## AgEuP (#194)
r2SCAN results
Eu 5d PDOS at E_F (states/eV/Eu atom): 0.17
Eu 4f PDOS at E_F (states/eV/Eu atom): 0.13
Ag 4d PDOS at E_F (states/eV/Ag atom): 0.015
P 3p PDOS at E_F (states/eV/P atom): 0.041

## Ag2Mg2Y (#139)
r2SCAN results
Y 4d PDOS at E_F (states/eV/Y atom): 1.32
Ag 4d PDOS at E_F (states/eV/Ag atom): 0.042

## NbNi2B4 (Immm)
r2SCAN results
Nb 4d PDOS at E_F (states/eV/Nb atom): 0.36
Ni 3d PDOS at E_F (states/eV/Ni atom): 0.76
B 2p PDOS at E_F (states/eV/B atom): 0.18

## Ti5Ir6Zn (Immm)
r2SCAN results
Ti 3d PDOS at E_F (states/eV/Ti atom): 1.11
Ir 5d PDOS at E_F (states/eV/Ir atom): 0.33
Zn 3d PDOS at E_F (states/eV/Zn atom): 0.010

## TlZr (#123)
r2SCAN results
Zr 4d PDOS at E_F (states/eV/Zr atom): 0.89
Tl 6s PDOS at E_F (states/eV/Tl atom): 0.033
Tl 6p PDOS at E_F (states/eV/Tl atom): 0.18

## YCu4As2 (P42/mnm)
r2SCAN results
Y 4d PDOS at E_F (states/eV/Y atom): 0.69
Cu 3d PDOS at E_F (states/eV/Cu atom): 0.080
As 4s PDOS at E_F (states/eV/As atom): 0.026
As 4p PDOS at E_F (states/eV/As atom): 0.16

## Mg6LaSi2 (#123)
r2SCAN results
La 5d PDOS at E_F (states/eV/La atom): 0.39
La 4f PDOS at E_F (states/eV/La atom): 0.084
Si 3p PDOS at E_F (states/eV/Si atom): 0.20

## InCd2Au2CuY3 (#38)
r2SCAN results
Y 4d PDOS at E_F (states/eV/Y atom): 1.10
Cu 3d PDOS at E_F (states/eV/Cu atom): 0.073
Au 5d PDOS at E_F (states/eV/Au atom): 0.069
Cd 4d PDOS at E_F (states/eV/Cd atom): 0.013
In 5s PDOS at E_F (states/eV/In atom): 0.052
In 5p PDOS at E_F (states/eV/In atom): 0.57

## Ru5V4Hf (#123)
r2SCAN results
Hf 5d PDOS at E_F (states/eV/Hf atom): 0.74
V 3d PDOS at E_F (states/eV/V atom): 1.24
Ru 4d PDOS at E_F (states/eV/Ru atom): 0.54

## InPtMg3 (#59)
r2SCAN results
Pt 5d PDOS at E_F (states/eV/Pt atom): 0.18
In 5s PDOS at E_F (states/eV/In atom): 0.081
In 5p PDOS at E_F (states/eV/In atom): 0.63

## ZnPtCo2Sc4 (#166)
r2SCAN results
Sc 3d PDOS at E_F (states/eV/Sc atom): 0.49
Co 3d PDOS at E_F (states/eV/Co atom): 0.27
Pt 5d PDOS at E_F (states/eV/Pt atom): 0.080
Zn 3d PDOS at E_F (states/eV/Zn atom): 0.018

## Rh2SiSb (#26)
r2SCAN results
Rh 4d PDOS at E_F (states/eV/Rh atom): 0.16
Si 3p PDOS at E_F (states/eV/Si atom): 0.12
Sb 5s PDOS at E_F (states/eV/Sb atom): 0.020
Sb 5p PDOS at E_F (states/eV/Sb atom): 0.10